First-principles data

LAK + Boltzmann transport with a constant mean free path run on Mg4Ir7As6 (Im-3m), r2SCAN structure (remark: the same calculation in r2SCAN missed its lab check) finished: normal Hall coefficient at 295 K (low field, negative for n-type conduction) = 5.51 ×10⁻¹⁰ m³/C
PBEsol + Boltzmann transport with a constant mean free path run on Nb3B4 (Immm), r2SCAN structure, axes a < b < c (remark: the same calculation in r2SCAN missed its lab check) finished: ordinary Hall effect (OHE) coefficient in a weak a-axis magnetic field at 295 K (negative for electrons) = -2.51 ×10⁻¹⁰ m³/C, normal Hall coefficient at 295 K (low field along b, negative for n-type conduction) = -0.176 ×10⁻¹⁰ m³/C, R_H (ordinary, B → 0, B ∥ c, T = 295 K, negative if electron-like) = -1.26 ×10⁻¹⁰ m³/C, low-field ordinary Hall constant at 295 K, averaged over field directions (positive if hole-like) = -1.32 ×10⁻¹⁰ m³/C
r2SCAN + Boltzmann transport with a constant relaxation time run on LaPd2Al3 (P6/mmm, hexagonal), at the r2SCAN equilibrium geometry (remark: this method missed its lab check on Hall coefficients for a constant mean free path) finished: ordinary Hall effect (OHE) coefficient in a weak a-axis magnetic field at 295 K (negative for electrons) = 0.011 ×10⁻¹⁰ m³/C, R_H (ordinary, B → 0, B ∥ c, T = 295 K, negative if electron-like) = 1.08 ×10⁻¹⁰ m³/C, low-field ordinary Hall constant at 295 K, averaged over field directions (positive if hole-like) = 0.366 ×10⁻¹⁰ m³/C
r2SCAN+SOC + Boltzmann transport with a constant mean free path run on D022 Al3Hf (I4/mmm), r2SCAN structure (remark: the same calculation in r2SCAN missed its lab check; a component's sign depends on the scattering that is assumed) finished: ordinary Hall effect (OHE) coefficient in a weak a-axis magnetic field at 295 K (negative for electrons) = 2.25 ×10⁻¹⁰ m³/C, R_H (ordinary, B → 0, B ∥ c, T = 295 K, negative if electron-like) = 2.66 ×10⁻¹⁰ m³/C, low-field ordinary Hall constant at 295 K, averaged over field directions (positive if hole-like) = 2.39 ×10⁻¹⁰ m³/C
r2SCAN+SOC + Boltzmann transport with a constant relaxation time run on CaPdSn (Pnma, orthorhombic), r²SCAN geometry, b < a < c setting (remark: the same calculation in r2SCAN missed its lab check on Hall coefficients for a constant mean free path) finished: ordinary Hall effect (OHE) coefficient in a weak a-axis magnetic field at 295 K (negative for electrons) = 2.96 ×10⁻¹⁰ m³/C, normal Hall coefficient at 295 K (low field along b, negative for n-type conduction) = -2.48 ×10⁻¹⁰ m³/C, R_H (ordinary, B → 0, B ∥ c, T = 295 K, negative if electron-like) = -1.83 ×10⁻¹⁰ m³/C, low-field ordinary Hall constant at 295 K, averaged over field directions (positive if hole-like) = -0.450 ×10⁻¹⁰ m³/C
r2SCAN + Boltzmann transport with electron-phonon scattering run on AuCu3-type LuPt3 (remark: this method missed its lab check on Hall coefficients for a constant mean free path) finished: normal Hall coefficient at 295 K (low field, negative for n-type conduction) = 2.65 ×10⁻¹⁰ m³/C, phonon-limited μ_H(295 K) = 17 cm²/(V s)
RPBE + Boltzmann transport with electron-phonon scattering run on NaCl-type LaTe (remark: the same calculation in r2SCAN missed its lab check on Hall coefficients for a constant mean free path; without dispersion, so weakly bound layers or chains may lie too far apart) finished: normal Hall coefficient at 295 K (low field, negative for n-type conduction) = -4.05 ×10⁻¹⁰ m³/C, phonon-limited μ_H(295 K) = 12 cm²/(V s)
HSE06 + Boltzmann transport with a constant mean free path run on CaCo2Si2 (I4/mmm, tetragonal), at the r2SCAN equilibrium geometry (remark: the same calculation in r2SCAN missed its lab check) finished: ordinary Hall effect (OHE) coefficient in a weak a-axis magnetic field at 295 K (negative for electrons) = 1.70 ×10⁻¹⁰ m³/C, R_H (ordinary, B → 0, B ∥ c, T = 295 K, negative if electron-like) = -2.23 ×10⁻¹⁰ m³/C, low-field ordinary Hall constant at 295 K, averaged over field directions (positive if hole-like) = 0.386 ×10⁻¹⁰ m³/C
r2SCAN + Boltzmann transport with a constant mean free path run on BaIrGe3 (I4mm, tetragonal), at the r2SCAN equilibrium geometry (remark: this method missed its lab check; the mean Hall coefficient's sign depends on the scattering that is assumed; the bands' parts of the mean Hall coefficient nearly cancel, so unequal scattering could change even its sign) finished: ordinary Hall effect (OHE) coefficient in a weak a-axis magnetic field at 295 K (negative for electrons) = -1.39 ×10⁻¹⁰ m³/C, R_H (ordinary, B → 0, B ∥ c, T = 295 K, negative if electron-like) = 2.76 ×10⁻¹⁰ m³/C, low-field ordinary Hall constant at 295 K, averaged over field directions (positive if hole-like) = -0.004 ×10⁻¹⁰ m³/C
HSE06 + Boltzmann transport with a constant relaxation time run on ZrGeTe (P4/nmm, tetragonal), at the r2SCAN equilibrium geometry (remark: the same calculation in r2SCAN missed its lab check on Hall coefficients for a constant mean free path; so anisotropic that a polycrystal's value can lie far from the mean) finished: ordinary Hall effect (OHE) coefficient in a weak a-axis magnetic field at 295 K (negative for electrons) = -7.98 ×10⁻¹⁰ m³/C, R_H (ordinary, B → 0, B ∥ c, T = 295 K, negative if electron-like) = 2.08 ×10⁻¹⁰ m³/C, low-field ordinary Hall constant at 295 K, averaged over field directions (positive if hole-like) = -4.63 ×10⁻¹⁰ m³/C
r2SCAN+SOC + Boltzmann transport with a constant mean free path run on TaReSi (Ima2, orthorhombic), crystal structure from r2SCAN, cell edges c, a, b in order of increasing length (remark: the same calculation in r2SCAN missed its lab check) finished: ordinary Hall effect (OHE) coefficient in a weak a-axis magnetic field at 295 K (negative for electrons) = 12.7 ×10⁻¹⁰ m³/C, normal Hall coefficient at 295 K (low field along b, negative for n-type conduction) = -6.46 ×10⁻¹⁰ m³/C, R_H (ordinary, B → 0, B ∥ c, T = 295 K, negative if electron-like) = 3.17 ×10⁻¹⁰ m³/C, low-field ordinary Hall constant at 295 K, averaged over field directions (positive if hole-like) = 3.13 ×10⁻¹⁰ m³/C
PBEsol + Boltzmann transport with a constant relaxation time run on Ti2Be17 (R-3m, rhombohedral), at the r2SCAN equilibrium geometry (remark: the same calculation in r2SCAN missed its lab check on Hall coefficients for a constant mean free path) finished: ordinary Hall effect (OHE) coefficient in a weak a-axis magnetic field at 295 K (negative for electrons) = 3.70 ×10⁻¹⁰ m³/C, R_H (ordinary, B → 0, B ∥ c, T = 295 K, negative if electron-like) = 0.698 ×10⁻¹⁰ m³/C, low-field ordinary Hall constant at 295 K, averaged over field directions (positive if hole-like) = 2.70 ×10⁻¹⁰ m³/C
r2SCAN + Boltzmann transport with electron-phonon scattering run on rocksalt ScBi (remark: this method missed its lab check on Hall coefficients for a constant mean free path; without dispersion, so weakly bound layers or chains may lie too far apart) finished: normal Hall coefficient at 295 K (low field, negative for n-type conduction) = 9.27 ×10⁻¹⁰ m³/C, phonon-limited μ_H(295 K) = 47 cm²/(V s)
PBEsol + Boltzmann transport with a constant mean free path run on Bi2Ta3S6 (P6_3/mcm, hexagonal), at the r2SCAN equilibrium geometry (remark: the same calculation in r2SCAN missed its lab check) finished: ordinary Hall effect (OHE) coefficient in a weak a-axis magnetic field at 295 K (negative for electrons) = 9.63 ×10⁻¹⁰ m³/C, R_H (ordinary, B → 0, B ∥ c, T = 295 K, negative if electron-like) = 27.9 ×10⁻¹⁰ m³/C, low-field ordinary Hall constant at 295 K, averaged over field directions (positive if hole-like) = 15.7 ×10⁻¹⁰ m³/C
r2SCAN + Boltzmann transport with a constant relaxation time run on Nb2OsB2 (P4/mnc), r2SCAN structure (remark: this method missed its lab check on Hall coefficients for a constant mean free path) finished: ordinary Hall effect (OHE) coefficient in a weak a-axis magnetic field at 295 K (negative for electrons) = 4.30 ×10⁻¹⁰ m³/C, R_H (ordinary, B → 0, B ∥ c, T = 295 K, negative if electron-like) = -6.83 ×10⁻¹⁰ m³/C, low-field ordinary Hall constant at 295 K, averaged over field directions (positive if hole-like) = 0.591 ×10⁻¹⁰ m³/C
r2SCAN+SOC + Boltzmann transport with a constant relaxation time run on Lu3Ir3Ga8 (Immm), r2SCAN structure, axes a < b < c (remark: the same calculation in r2SCAN missed its lab check on Hall coefficients for a constant mean free path; the mean Hall coefficient's sign depends on the scattering that is assumed; so anisotropic that a polycrystal's value can lie far from the mean) finished: ordinary Hall effect (OHE) coefficient in a weak a-axis magnetic field at 295 K (negative for electrons) = -10.4 ×10⁻¹⁰ m³/C, normal Hall coefficient at 295 K (low field along b, negative for n-type conduction) = -1.76 ×10⁻¹⁰ m³/C, R_H (ordinary, B → 0, B ∥ c, T = 295 K, negative if electron-like) = -0.495 ×10⁻¹⁰ m³/C, low-field ordinary Hall constant at 295 K, averaged over field directions (positive if hole-like) = -4.22 ×10⁻¹⁰ m³/C
PBEsol + Boltzmann transport with a constant relaxation time run on Sr7Au3 (P63mc), r2SCAN structure (remark: the same calculation in r2SCAN missed its lab check on Hall coefficients for a constant mean free path) finished: ordinary Hall effect (OHE) coefficient in a weak a-axis magnetic field at 295 K (negative for electrons) = 1.55 ×10⁻¹⁰ m³/C, R_H (ordinary, B → 0, B ∥ c, T = 295 K, negative if electron-like) = 26.5 ×10⁻¹⁰ m³/C, low-field ordinary Hall constant at 295 K, averaged over field directions (positive if hole-like) = 9.87 ×10⁻¹⁰ m³/C
LAK + Boltzmann transport with a constant relaxation time run on AuGa (Pnma, orthorhombic), r²SCAN geometry, b < a < c setting (remark: the same calculation in r2SCAN missed its lab check on Hall coefficients for a constant mean free path; so anisotropic that a polycrystal's value can lie far from the mean) finished: ordinary Hall effect (OHE) coefficient in a weak a-axis magnetic field at 295 K (negative for electrons) = 0.294 ×10⁻¹⁰ m³/C, normal Hall coefficient at 295 K (low field along b, negative for n-type conduction) = -0.899 ×10⁻¹⁰ m³/C, R_H (ordinary, B → 0, B ∥ c, T = 295 K, negative if electron-like) = -0.215 ×10⁻¹⁰ m³/C, low-field ordinary Hall constant at 295 K, averaged over field directions (positive if hole-like) = -0.274 ×10⁻¹⁰ m³/C
r2SCAN + Boltzmann transport with a constant mean free path run on CrB-type VB (Cmcm), r2SCAN structure, axes c < a < b (remark: this method missed its lab check) finished: ordinary Hall effect (OHE) coefficient in a weak a-axis magnetic field at 295 K (negative for electrons) = -5.91 ×10⁻¹⁰ m³/C, normal Hall coefficient at 295 K (low field along b, negative for n-type conduction) = -3.15 ×10⁻¹⁰ m³/C, R_H (ordinary, B → 0, B ∥ c, T = 295 K, negative if electron-like) = -8.93 ×10⁻¹⁰ m³/C, low-field ordinary Hall constant at 295 K, averaged over field directions (positive if hole-like) = -6.00 ×10⁻¹⁰ m³/C
r2SCAN+SOC + Boltzmann transport with a constant mean free path run on CsCl-type YCd, at the r2SCAN equilibrium geometry (remark: the same calculation in r2SCAN missed its lab check) finished: normal Hall coefficient at 295 K (low field, negative for n-type conduction) = 1.49 ×10⁻¹⁰ m³/C
r2SCAN + Boltzmann transport with a constant mean free path run on Bi5Cu4S10 (C2/m), r2SCAN structure, axes b < c < a (remark: this method missed its lab check; a component's sign depends on the scattering that is assumed; so anisotropic that a polycrystal's value can lie far from the mean) finished: low-field ordinary Hall constant at 295 K, averaged over field directions (positive if hole-like) = 15.3 ×10⁻¹⁰ m³/C
r2SCAN+SOC + Boltzmann transport with a constant relaxation time run on Pt3Ga7 (Im-3m, cubic), at the r2SCAN equilibrium geometry (remark: the same calculation in r2SCAN missed its lab check on Hall coefficients for a constant mean free path; the mean Hall coefficient's sign depends on the scattering that is assumed) finished: normal Hall coefficient at 295 K (low field, negative for n-type conduction) = 0.536 ×10⁻¹⁰ m³/C
PBEsol + Boltzmann transport with a constant relaxation time run on RhZn13 (C2/m), r2SCAN structure, axes c < b < a (remark: the same calculation in r2SCAN missed its lab check on Hall coefficients for a constant mean free path; a component's sign depends on the scattering that is assumed) finished: low-field ordinary Hall constant at 295 K, averaged over field directions (positive if hole-like) = 1.63 ×10⁻¹⁰ m³/C
HSE06 + Boltzmann transport with a constant relaxation time run on CaAl2Ge2 (P-3m1, trigonal), at the r2SCAN equilibrium geometry (remark: the same calculation in r2SCAN missed its lab check on Hall coefficients for a constant mean free path; its Fermi surface is small, so slight doping could change this greatly; the mean Hall coefficient's sign depends on the scattering that is assumed; so anisotropic that a polycrystal's value can lie far from the mean) finished: ordinary Hall effect (OHE) coefficient in a weak a-axis magnetic field at 295 K (negative for electrons) = 178 ×10⁻¹⁰ m³/C, R_H (ordinary, B → 0, B ∥ c, T = 295 K, negative if electron-like) = 200 ×10⁻¹⁰ m³/C, low-field ordinary Hall constant at 295 K, averaged over field directions (positive if hole-like) = 186 ×10⁻¹⁰ m³/C
HSE06 + Boltzmann transport with a constant mean free path run on LiTi3S6 (P-3m1, trigonal), at the r2SCAN equilibrium geometry (remark: the same calculation in r2SCAN missed its lab check; without dispersion, so weakly bound layers or chains may lie too far apart; so anisotropic that a polycrystal's value can lie far from the mean; numerically unsure, as it hardly conducts in one direction) finished: ordinary Hall effect (OHE) coefficient in a weak a-axis magnetic field at 295 K (negative for electrons) = -7.35 ×10⁻¹⁰ m³/C, R_H (ordinary, B → 0, B ∥ c, T = 295 K, negative if electron-like) = -8.97 ×10⁻¹⁰ m³/C, low-field ordinary Hall constant at 295 K, averaged over field directions (positive if hole-like) = -7.89 ×10⁻¹⁰ m³/C
r2SCAN + Boltzmann transport with a constant relaxation time run on ScRhSi2 (Pnma, orthorhombic), r²SCAN geometry, b < a < c setting (remark: this method missed its lab check on Hall coefficients for a constant mean free path; may not be converged; so anisotropic that a polycrystal's value can lie far from the mean) finished: ordinary Hall effect (OHE) coefficient in a weak a-axis magnetic field at 295 K (negative for electrons) = -1.12 ×10⁻¹⁰ m³/C, normal Hall coefficient at 295 K (low field along b, negative for n-type conduction) = -4.42 ×10⁻¹⁰ m³/C, R_H (ordinary, B → 0, B ∥ c, T = 295 K, negative if electron-like) = 16.1 ×10⁻¹⁰ m³/C, low-field ordinary Hall constant at 295 K, averaged over field directions (positive if hole-like) = 3.51 ×10⁻¹⁰ m³/C
r2SCAN + Boltzmann transport with a constant mean free path run on MoPt2-type WPt2, r2SCAN-relaxed structure, a < b < c (remark: this method missed its lab check; so anisotropic that a polycrystal's value can lie far from the mean) finished: ordinary Hall effect (OHE) coefficient in a weak a-axis magnetic field at 295 K (negative for electrons) = 2.38 ×10⁻¹⁰ m³/C, normal Hall coefficient at 295 K (low field along b, negative for n-type conduction) = 0.108 ×10⁻¹⁰ m³/C, R_H (ordinary, B → 0, B ∥ c, T = 295 K, negative if electron-like) = 1.59 ×10⁻¹⁰ m³/C, low-field ordinary Hall constant at 295 K, averaged over field directions (positive if hole-like) = 1.36 ×10⁻¹⁰ m³/C
LAK + Boltzmann transport with a constant relaxation time run on ScNiSi3 (Cmmm, orthorhombic), crystal structure from r2SCAN, cell edges c, a, b in order of increasing length (remark: the same calculation in r2SCAN missed its lab check on Hall coefficients for a constant mean free path; a component's sign depends on the scattering that is assumed; so anisotropic that a polycrystal's value can lie far from the mean) finished: ordinary Hall effect (OHE) coefficient in a weak a-axis magnetic field at 295 K (negative for electrons) = -0.898 ×10⁻¹⁰ m³/C, normal Hall coefficient at 295 K (low field along b, negative for n-type conduction) = 2.48 ×10⁻¹⁰ m³/C, R_H (ordinary, B → 0, B ∥ c, T = 295 K, negative if electron-like) = 0.504 ×10⁻¹⁰ m³/C, low-field ordinary Hall constant at 295 K, averaged over field directions (positive if hole-like) = 0.695 ×10⁻¹⁰ m³/C
r2SCAN+SOC + Boltzmann transport with a constant mean free path run on AgMo6Te6 (C2/m), r2SCAN structure, axes b < c < a (remark: the same calculation in r2SCAN missed its lab check; without dispersion, so weakly bound layers or chains may lie too far apart; the mean Hall coefficient's sign depends on the scattering that is assumed; so anisotropic that a polycrystal's value can lie far from the mean) finished: low-field ordinary Hall constant at 295 K, averaged over field directions (positive if hole-like) = 4.71 ×10⁻¹⁰ m³/C
HSE06 + Boltzmann transport with a constant relaxation time run on NbVP (Pnma, orthorhombic), r²SCAN geometry, b < a < c setting (remark: the same calculation in r2SCAN missed its lab check on Hall coefficients for a constant mean free path) finished: ordinary Hall effect (OHE) coefficient in a weak a-axis magnetic field at 295 K (negative for electrons) = -2.98 ×10⁻¹⁰ m³/C, normal Hall coefficient at 295 K (low field along b, negative for n-type conduction) = -2.89 ×10⁻¹⁰ m³/C, R_H (ordinary, B → 0, B ∥ c, T = 295 K, negative if electron-like) = -2.09 ×10⁻¹⁰ m³/C, low-field ordinary Hall constant at 295 K, averaged over field directions (positive if hole-like) = -2.65 ×10⁻¹⁰ m³/C
HSE06 + Boltzmann transport with a constant relaxation time run on Cr5B3 (I4/mcm), r2SCAN structure (remark: the same calculation in r2SCAN missed its lab check on Hall coefficients for a constant mean free path) finished: ordinary Hall effect (OHE) coefficient in a weak a-axis magnetic field at 295 K (negative for electrons) = -2.67 ×10⁻¹⁰ m³/C, R_H (ordinary, B → 0, B ∥ c, T = 295 K, negative if electron-like) = -2.88 ×10⁻¹⁰ m³/C, low-field ordinary Hall constant at 295 K, averaged over field directions (positive if hole-like) = -2.74 ×10⁻¹⁰ m³/C
PBEsol + Boltzmann transport with a constant relaxation time run on ZrCuSn (Pnma, orthorhombic), r²SCAN geometry, b < a < c setting (remark: the same calculation in r2SCAN missed its lab check on Hall coefficients for a constant mean free path; so anisotropic that a polycrystal's value can lie far from the mean) finished: ordinary Hall effect (OHE) coefficient in a weak a-axis magnetic field at 295 K (negative for electrons) = 15.7 ×10⁻¹⁰ m³/C, normal Hall coefficient at 295 K (low field along b, negative for n-type conduction) = 3.34 ×10⁻¹⁰ m³/C, R_H (ordinary, B → 0, B ∥ c, T = 295 K, negative if electron-like) = -1.28 ×10⁻¹⁰ m³/C, low-field ordinary Hall constant at 295 K, averaged over field directions (positive if hole-like) = 5.93 ×10⁻¹⁰ m³/C